Computed values

Formula & Symmetry & Theory & Result \\
\hline
TlYP$_{2}$Se$_{6}$ & P2$_{1}$, No. 4 & r2SCAN+rVV10 & mean Bader charge (Tl) 0.60 e; mean Bader charge (Y) 1.96 e; mean Bader charge (P) 0.42 e; mean Bader charge (Se) -0.57 e \\
Cs3Pb2CeSe6 & C2/m & r2SCAN+rVV10 & mean Bader charge (Cs) 0.77 e; mean Bader charge (Pb) 0.99 e; mean Bader charge (Ce) 1.86 e; mean Bader charge (Se) -1.02 e \\
La$_{6}$Ru$_{2}$Ga & C2/m, No. 12 & DFT (r2SCAN) & mean Bader charge (La) 0.83 e; mean Bader charge (Ru) -1.60 e; mean Bader charge (Ga) -1.74 e \\
K$_{2}$Cu$_{2}$PuSe$_{4}$ & C2/m, No. 12 & r2SCAN+rVV10 & mean Bader charge (K) 0.80 e; mean Bader charge (Cu) 0.37 e; mean Bader charge (Pu) 1.76 e; mean Bader charge (Se) -1.03 e \\
Pd$_{5}$Ag & Cmmm, No. 65 & DFT (r2SCAN) & mean Bader charge (Pd) -0.03 e; mean Bader charge (Ag) 0.16 e \\
SrNiRhSb$_{2}$ & P4/nmm, No. 129 & DFT (r2SCAN) & mean Bader charge (Sr) 1.41 e; mean Bader charge (Ni) -0.26 e; mean Bader charge (Rh) -0.89 e; mean Bader charge (Sb) -0.13 e \\
Sr2CaNpN4 & Fmm2 & DFT (r2SCAN) & mean Bader charge (Sr) 1.44 e; mean Bader charge (Ca) 1.46 e; mean Bader charge (Np) 2.24 e; mean Bader charge (N) -1.64 e \\
MnPt$_{9}$In$_{2}$ & P4/mmm, No. 123 & DFT (r2SCAN) & mean Bader charge (Mn) 1.13 e; mean Bader charge (Pt) -0.38 e; mean Bader charge (In) 1.14 e \\
CeP5O14 & P1 & r2SCAN+U & mean Bader charge (Ce) 2.42 e; mean Bader charge (P) 3.88 e; mean Bader charge (O) -1.56 e \\
Cs$_{2}$LaInCl$_{6}$ & P2$_{1}$/c, No. 14 & r2SCAN+rVV10 & mean Bader charge (Cs) 0.88 e; mean Bader charge (La) 2.10 e; mean Bader charge (In) 0.81 e; mean Bader charge (Cl) -0.78 e \\
Sr$_{2}$Pt$_{3}$InAl$_{4}$ & P-4m2, No. 115 & DFT (r2SCAN) & mean Bader charge (Sr) 1.39 e; mean Bader charge (Pt) -2.77 e; mean Bader charge (In) -0.66 e; mean Bader charge (Al) 1.55 e \\
C$_{17}$H$_{14}$AuClN$_{2}$ & P-1, No. 2 & r2SCAN+rVV10 & mean Bader charge (N) -1.35 e; mean Bader charge (H) 0.07 e; mean Bader charge (Au) 0.23 e; mean Bader charge (C) 0.12 e; mean Bader charge (Cl) -0.59 e \\